Computed values

The (10-10) surface of Zr3IrRh2Zn3 (P-62m) (18.8 Å film) was studied in r2SCAN, where its density of states N(E) averaged over approximately E_F ± 0.2 eV equals 0.711 states/eV per atom.
Within SOGGA, a film, in (100) orientation, of BaZn2InSn (about 9 Å thick (on the ordered crystal's own axes), with Ag for the outermost In) is found to have a density of states N(E) averaged over approximately E_F ± 0.2 eV of 0.430 states/eV per atom.
Within PBEsol, the (110) facet of Ni7Cu3 (C2/m) (10.1 Å film) is found to have a density of states N(E) averaged over approximately E_F ± 0.2 eV of 1.371 states/eV per atom, a spin polarization around the Fermi energy of -65.66 % and a maximum site-projected spin moment of 0.673 Bohr magnetons.
Within PBEsol+SOC, the (10-10) surface of Ti2FeAl3 (P63/mmc) (4.4 Å film) is found to have a density of states N(E) averaged over approximately E_F ± 0.2 eV of 0.906 states/eV per atom, a maximum site-projected spin moment of 0.488 Bohr magnetons and a max. abs. orbital moment on a single atom of 0.016 Bohr magnetons.
Within HSE06, the (11-20) facet of CrWCN (P3m1) (7.0 Å film) is found to have a density of states N(E) averaged over approximately E_F ± 0.2 eV of 0.197 states/eV per atom.
The (11-20) facet of MgYNi2Ga2 (P-3m1) (4.2 Å film) was studied in PBEsol, where its density of states N(E) averaged over approximately E_F ± 0.2 eV equals 0.820 states/eV per atom.
Nb3WMo2 (Cmmm) was studied in HSE06, where its density of states N(E) averaged over approximately E_F ± 0.2 eV equals 0.551 states/eV per atom.
PtBi2Se (R-3m) was studied in r²SCAN+SOC, where its density of states N(E) averaged over approximately E_F ± 0.2 eV equals 0.476 states/eV per atom and its Fermi-surface average of v_F equals 8.074 10⁵ m/s.
The (10-10) surface of Mg3Y3Au2Ga (P-62m) (13.1 Å film) was studied in optB88-vdW, where its density of states N(E) averaged over approximately E_F ± 0.2 eV equals 0.741 states/eV per atom.
Within PBEsol, the (101) surface of YScAs (P4/nmm) (10.8 Å film) is found to have a density of states N(E) averaged over approximately E_F ± 0.2 eV of 1.316 states/eV per atom.
Within HISS, the (100) facet of AgCu2Al (Pmmn) (12.9 Å film) is found to have a density of states N(E) averaged over approximately E_F ± 0.2 eV of 0.299 states/eV per atom.
The (10-10) facet of Y2Fe3Al (P6_3/mmc) (4.5 Å film) was studied in PBEsol+SOC, where its density of states N(E) averaged over approximately E_F ± 0.2 eV equals 1.078 states/eV per atom, its maximum site-projected spin moment equals 2.429 Bohr magnetons and its max. abs. orbital moment on a single atom equals 0.074 Bohr magnetons.
PdZn5 (P-62m) was studied in PBEsol, where its density of states N(E) averaged over approximately E_F ± 0.2 eV equals 0.254 states/eV per atom.
The (110) surface of Y2PdGa (Fm-3m) (5.0 Å film) was studied in r2SCAN, where its density of states N(E) averaged over approximately E_F ± 0.2 eV equals 0.967 states/eV per atom.
Zr5Fe4Co (P4/mmm) was studied in r²SCAN+rVV10, where its density of states N(E) averaged over approximately E_F ± 0.2 eV equals 0.797 states/eV per atom, its spin polarization around the Fermi energy equals -23.55 % and its maximum site-projected spin moment equals 1.836 Bohr magnetons.
A 2D form of Sb3Se4 (C2/m) (1 layer) was studied in LDA (remark: doubtful: the cells may differ in a second way, such as a distortion that only some of them made, so their differences needn't come from the stated change), where its density of states N(E) averaged over approximately E_F ± 0.2 eV equals 0.221 states/eV per atom.